Calculated properties

compound	space group	system	theory	remark	ΔE_sub [eV]
PdSe2	Pa-3	In substituting for Pd, 1 in 8	r2SCAN+SOC	doubtful	0.0
1T-tantalum disulphide	P-3m1, no. 164	Ge_Ta, 1/9 substitution	optB88-vdW	doubtful: it includes the strain energy of another functional's geometry	2.4
Al₄FeMn₃	P4/mmm, no. 123	Co_Fe, 1/4 substitution	SevenNet-0 (machine-learned potential)	doubtful: it relaxed to a cell whose proportions differ from the given one's by over 8%	-0.7
Th3P4-type Th₃Sb₄	-	Te_Sb, 1/16 substitution	PET-OMat-S (machine-learned potential)	-	-0.5
AlIn₆Sb₇	Cm, no. 8	Ge_In (site 4 of 6), 1/18 substitution	BEEF-vdW	doubtful: it includes the strain energy of another functional's geometry	0.8
Ag₅Pt₃	P4/mmm, no. 123	Cd_Ag (site 2 of 3), 1/20 substitution	AM05	doubtful: it includes the strain energy of another functional's geometry	-0.6
fergusonite LuNbO4	C2/c	Se substituting for O (3-fold site), 1 in 16	SevenNet-l3i5 (machine-learned potential)	-	5.2
CoCr₃Nb₂	R-3m, no. 166	Ni_Co, 1/4 substitution	GGA-PBEsol	-	0.0
Ta₂Hf₂CN₃	P-3m1, no. 164	Mo_Ta, 1/8 substitution	GGA-PBEsol	-	1.3
ordered Mg₀.₅Zn₀.₅SnAs₂	I-4, no. 82	Ga_Mg, 1/5 substitution	HSE	-	1.0
GeBi₄STe₆	P-3m1, no. 164	Sn_Bi (next to 6 Te), 1/12 substitution	rVV10	-	0.1
Pd₆MnCr	P4/mmm, no. 123	Cu_Mn, 1/4 substitution	GGA-PBEsol	-	0.5